We ran r2SCAN on TiTa2Sn (P4/mmm, No. 123) and found that its density of states at the Fermi energy including spin-orbit interaction is 0.76 per eV per atom.